crystal	space group	case	theory	volume [Å³/atom]
Sn3Ge2C9	R3m	at 1 GPa	vdW-DF2	13.5